Calculated properties

r²SCAN+rVV10 predicts that a 2-atom Bi cluster on hydroxylated monoclinic HfO2(-111), with 2.3 terminal OH and 2.3 bridging OH per nm² (lowest form found, unreacted with the surface) (remark: this method missed its lab check) has a cluster binding energy per atom vs. separated adatoms on the surface (positive = bound) of 1.01 eV, an energy to remove one atom from the cluster as an isolated adatom of 2.02 eV and a binding energy per atom relative to free atoms (positive = bound) of 1.69 eV.
r²SCAN+rVV10 gives the reaction H(g) → H(surface) on H-covered cubic TaN(100) at a coverage of 20.8 H atoms/nm², starting from the clean surface (0.77 nm² supercell) (remark: not checked against measurements; a rebuilt layer, which a real surface needn't reach; r2SCAN+rVV10's magnetism here may be an artefact; the slab may be too thin; the starting surface has a lower form) a cumulative average reaction energy up to this coverage, starting from zero of -2.81 eV.
r2SCAN gives Ag on Zn's site next to Si on Zn's site in wurtzite ZnO (P63mc) (charge +2, C1 symmetry, local vibrational mode: the 3rd highest of 4) (remark: its lab check passed, but had no case like this) a ²⁸Si→³⁰Si isotope shift of the harmonic frequency for the defect's Si atom of -11.9 cm⁻¹.
rev-vdW-DF2 predicts that Si2H6 on CH3O-covered, Si-terminated NbSi2(10-12) (CH3O coverage 7.8 nm⁻²) (supercell area of 1.53 nm²) (remark: the surface itself rearranges; an adsorbed state may be short-lived; it may split as it lands) has a longest silicon-hydrogen bond length in the adsorbate of 1.50 angstrom and an intra-adsorbate Si–Si bond length of 2.35 angstrom.
r2SCAN gives an additional atom of tin in IrSi (iridium monosilicide) (Pnma, #62) (occupying a Si site after displacing its Si atom) a q_Bader(Sn) of 0.96 e, an atomic magnetic moment of tin of 0 μB, a trace of the relaxation volume tensor of 23.8 Å^3, a nearest Sn–Ir separation of 2.62 angstrom and a nearest Sn–Si separation of 2.83 angstrom.
HSE06 gives the Si3≡Si• center with its central Si replaced by N near the interface between SiO2 and Si(001) (0.8 Å from interface 2 on the Si side) (remark: one site in one model; not checked against measurements) a passivation reaction energy (negative if exothermic) exchanging atoms with N2 molecules and Si (Fermi level at mid-gap of Si) of -0.62 eV.
r²SCAN+rVV10 gives a shorted capacitor of tetragonal (P4mm) BaTiO3 (001) between Ru(0001) electrodes (11 cation planes thick, ending in TiO2, hcp Ru strained to fit the film, abrupt single-domain model, at the interface that the polarization points away from) (remark: not checked against measurements) an interlayer spacing between the last cation layer of the film and the first electrode layer of 2.28 angstrom, an out-of-plane buckling of the electrode's atomic layer adjacent to the film of 0.24 angstrom, a σ_Bader (electrode half next to the interface) of 1.69 e/nm², an avg. Bader charge, outermost film O of -1.20 e and a maximum protrusion of film oxygen beyond the film's outermost cations of 0.23 angstrom.
r²SCAN on HSE06 geometries predicts that F on O's site next to Ti on Zr's site in monoclinic ZrO2 (P21/c) (charge -1, spin 1, on the O site with 3 Zr at a mean 2.09 Å, about C1 symmetry, nucleus: O with 2 Zr at 1.99 to 2.07 Å and 1 Ti at 2.14 Å, 2.14 Å from the atom with the most spin) (remark: in a test radical the isotropic part was over 25% off the all-electron value) has an isotropic hyperfine interaction with the oxygen-17 nucleus of 1.44 MHz and an A_dip(¹⁷O) (A∥ = A_iso + 2A_dip) of 0.37 MHz.
ωB97X-D3(BJ) predicts that the abstraction saddle point of the gas-phase reaction Ta(CH3)3Cl2 + CH3 → Ta(CH2)(CH3)2Cl2 + CH4 (doublet reaction channel) has an absolute value of the imaginary frequency of 1686 cm⁻¹, a sum of Hirshfeld charges on the atoms of the first reactant of -0.02 e and an excess of spin-up over spin-down electrons on the first reactant's atoms of 0.46.
binary-encounter-Bethe (BEB) theory on G0W0 levels//ωB97X-D3(BJ) gives gaseous HfBr4 (name: hafnium tetrabromide) (remark: not checked against measurements) a 100 eV total electron ionisation (EI) cross-section of 19.2 Å², a 200 eV total electron ionisation (EI) cross-section of 14.4 Å², a 500 eV total electron ionisation (EI) cross-section of 8.09 Å² and a 1000 eV total electron ionisation (EI) cross-section of 4.82 Å².
rev-vdW-DF2 gives the band of the bend of OH bonded to Si (mixed with the Si-O stretch of OH bonded to Si; the higher in wavenumber of 2 such; one mode per cell) at the reacting site before the step O-HfCl3* + HCOOH → O-HfCl2(O2CH)* + HCl (earlier: HfCl4 binds at O-H and loses Cl as HCl) on α-cristobalite SiO2(101) with a single-silanol density of 4.9 nm⁻² (1.6 nm² surface cell) (remark: such values missed their lab check in r2SCAN+rVV10) an ω_harm of 895 cm⁻¹.
HSE06 on r²SCAN geometries gives an O atom (bonded to 4 In; 3.29 Å from the defect) at interstitial H (charge -1; as a hydroxyl; nearest metals In at 2.6 Å, In at 2.7 Å, In at 2.7 Å, In at 3.0 Å and In at 3.1 Å) in a-In–Ga–Zn–O with cation ratio In:Ga:Zn = 4:1:1 (remark: such values missed their lab check; a learned potential made the glass; it may ionize in a larger cell; metals trap two of the electrons, and in HSE06 such forms are almost never as stable as charge +1; the sign means little, as η is near 1) a ¹⁷O quadrupole coupling C_Q (eQV_zz/h) of 2.51 MHz.
a mean-field microkinetic model on optB88-vdW//rev-vdW-DF2 (worse than guessing on published processes) predicts that thermal ALD of Ti5Si3 on Si/Ti-terminated Ti5Si3(0001) from Ti(CH3)2Cp2, then SiH3N(CH3)2 (doses: 10 Pa for 2 s then 100 Pa for 10 s, with 5 s purges) (remark: this model missed its lab check; the model has no sink for the precursor's carbon, so any that stays limits growth; no growth of Ti5Si3, with solid SiC favoured; that may be false, as this functional puts deposition too far uphill; not yet steady) has a net growth per cycle of silicon at a deposition temperature of 200 °C of 0.032 atoms/nm² and a net growth per cycle of titanium at a deposition temperature of 200 °C of 0.00 atoms/nm².
HSE06 predicts that Ge on Si's site next to Zn on Si's site in diamond cubic Si (Fd-3m) (net spin 2 μB at charge 0 and 1 μB at charge -1) (remark: the spin is unsure; such energies were too low in their lab check) has a vertical emission energy for radiative capture of an electron by the defect in charge state 0 of 0.70 eV and a Franck-Condon photoionization energy for hole release from charge 0 of 0.44 eV.
HISS gives an interfacial N dangling bond backed by three Ga, with F added, in SiO2 on the polar faces of Al0.25Ga0.75N (SiO2/Al0.25Ga0.75N interface 2, nitrogen-polar (000-1) orientation of the Al0.25Ga0.75N, 1.1 Å into the Al0.25Ga0.75N) (remark: one site in one model; a lower structure may be missing; the passivant doesn't stay bonded at the defect; the defect moves or rebonds away from this site; a nearby site is lower; a lower state of another sort isn't counted; the same calculation in HSE06 missed its lab check) a 0/-1 trap level above the Al0.25Ga0.75N valence band edge of 1.61 eV.
r²SCAN with semicore states predicts that an O atom (bonded to 2 Ga and 1 Zn at 1.83 to 1.98 Å) (the lower in coupling of 2 such) in amorphous gallium zinc oxide with an atomic Ga:Zn ratio of 1:1 (defect-free quenched configuration #6) (remark: such values missed their lab check; a learned potential made the glass) has a ¹⁷O quadrupole coupling C_Q (eQV_zz/h) of 4.83 MHz.
r²SCAN molecular dynamics predicts that the recoil ejection of GaCl from the surface of GaN (0001) bearing three Cl atoms for each four Ga atoms of the top layer (kick along the outward surface normal applied to GaCl as a unit, bridging ligands included, 3 Ga-N, 1 Ga-Cl and 1 Cl-Ga surface bonds, Ga 2.12 Å beneath the topmost atom, 1.05 nm² supercell, T = 0 K) (remark: not checked against measurements; may be off, as the trajectory didn't conserve energy well; it passes close to another atom; the threshold for a recoil of one of its atoms alone could be quite different) has a recoil energy threshold for removal of Ga as GaCl3 of 8.50 eV.
HSE06 gives the O_C-H_i associate in 4H-carborundum (C site with quasi-cubic stacking, spin magnetic moments of 0 μB in the +1 charge state and 1 μB in the 0 charge state, with the +1 state in a metastable atomic configuration) a (+1/0) defect level above the top of the valence band of 2.90 eV and a (+1/0) defect level below the bottom of the conduction band of 0.24 eV.
RPBE//rev-vdW-DF2 gives the reaction HCOOH* → HCO* + OH* on Ru(0001) precovered with 1.9 (MeCp) per nm² (supercell area of 1.59 nm²) (remark: any barrier to entering the layer is left out) a TS energy vs. gas-phase reactant of 0.49 eV.
r²SCAN+rVV10 predicts that W_Mo in free-standing monolayer 2H-MoS2 under 2% biaxial compressive strain (remark: a lower bound, as the guest's own compounds aren't counted; not checked against measurements) has a formation energy of the neutral defect under Mo-rich conditions, with μ_W referenced to bcc W of 0.21 eV and a formation energy of the neutral defect under S-rich conditions, with μ_W referenced to bcc W of -2.52 eV.
LDA predicts that anatase TiO2 with 1 Er for Ti and 1 Ta for Ti in 16 formula units (lowest arrangement found, stress-free, space group P1, the ideal anatase cell's axes a ≤ b) (remark: the same calculation in PBEsol on the r2SCAN+rVV10 structure missed its lab check) has an ε_∞ along a of 6.54, an electronic dielectric constant ε_∞ along b of 6.50 and an optical-frequency dielectric constant for E ∥ c of 5.94.
r2SCAN predicts that an In atom (bonded to 5 O; 2.68 Å from the defect) at interstitial H (charge -1; as a hydroxyl; nearest metals In at 2.4 Å, In at 2.7 Å, In at 2.7 Å, In at 3.0 Å and Ga at 3.2 Å) in amorphous In-Ga-Zn oxide (In:Ga:Zn = 3:1:1) (remark: such values missed their lab check, which had only other elements; a learned potential made the glass; the structure isn't a minimum in HSE06; it may ionize in a larger cell; metals trap two of the electrons, and in HSE06 such forms are almost never as stable as charge +1) has a ¹¹⁵In NMR quadrupolar coupling parameter C_Q of 257 MHz and an EFG asymmetry parameter η of 0.43.
PBEsol predicts that Mn-doped wurtzite ZnO with Mn on 8.33% of cation sites (stress-free, single Zn44Mn4O48 special quasirandom structure, lowest-barrier path found without constraints for polarization reversal in 48 formula units) (remark: not checked against measurements; a structure has almost no gap, so the k-mesh may be too coarse) has a ΔE_sw (switching barrier) of 57.7 meV per formula unit.
r²SCAN ΔSCF on r²SCAN+rVV10 geometries predicts that a Cl atom (in Cl2Si; bonded to Si; one of 2 alike) of reacted SiCl4 (split into Cl2Si (on N) and 2 × Cl (on Si)) on bare (10-10) β-Si3N4 (θ = 0.76 nm⁻²) (remark: its lab check passed, but had no case like this; other products may be lower) has a Cl 2p3/2 BE (vs. E_vac of the adsorbate-free surface, one-point calibration to experiment) of 205.70 eV.